## [MoO(C₄H₄O₆)(OH)(H₂O)₂] dissolved in water, distorted octahedral, doublet, ligand bound by 1 alcohol O and 1 carboxyl O, protonated at alcohol O and carboxyl O; ligand, in any protonation state: L-tartrate
B3LYP-D4/C-PCM with no outer waters results
Mo–O_alcohol distance to the ligand: 1.976 Å
Mo–O_carboxyl bond distance: 2.024 Å
d(Mo–O_oxo): 1.685 Å
Mo–OH distance: 1.952 Å
shortest molybdenum–water bond length: 2.193 Å
longest Mo–OH2 bond length: 2.318 Å